Calculated properties

Formula; Symmetry; Method; low-frequency dielectric constant; experiment
BaAg2SnS4; I222; r²SCANh; 11.6; -
Gd2SiO5; P21/c; r²SCAN, with HSE06's ε∞; 14.4; -
SrO; Pm-3m; PBE0; 57.7; SrO (phase not stated): static permittivity = 13.3 (ceramic, at 1 MHz)
Sn3O4; P42/mbc; r2SCAN; 13.0; -
ordered Sr0.25Ca0.75O; Pm-3m; r²SCAN0; 15.8; -
Li2MgGeTe4; I-4; HSE06; 7.9; -
wurtzite-derived Zn2PN3; -; HSEsol; 9.8; -
YAG (Y3Al5O12); -; r2SCAN; 11.1; static permittivity = 10.6 (garnet, single crystal, microwave frequency)
orthorhombic CaHfO3; Pnma; r²SCANh; 28.1; -
Zr3SnO8; P-43m; r2SCAN; 35.3; -
Mg3Se2S; Cc; HSE06; 6.6; -
Mn2V3O8; C2/m; r²SCAN+U, with HSE06's ε∞; 26.6; -
Sr2GeO4; I4/mmm; HSE06; 16.5; -
SrMg2Ga2N4; Cm; r²SCANh; 15.2; -
Rb3Nb(O2)4; I-42m; r²SCANh; 8.2; -
Sm3AuO6; P-1; r²SCANh; 16.0; -
two-layer pseudowollastonite (CaSiO3); C2/c; r²SCANh; 8.9; static permittivity = 6.82 (α, ceramic, at microwave frequency)
LuZn3N3; P63/mmc; HSE06; 20.3; -
chalcopyrite-type ZnSiP2; -; r²SCANh; 10.7; static permittivity = 11.2
BaTi6O13; C2/m; r²SCANh; 38.3; -
Na5InO4; Pmmn; HSE06; 6.6; -
cubic CaF2; -; r²SCAN+rVV10; 6.9; static permittivity = 6.81 (cubic, single crystal, 300 K)
NdScO3; Pnma; PBE0; 23.1; static permittivity = 27 (perovskite, polycrystal)
Lu3CuO6; P-1; r²SCAN+U; 16.5; -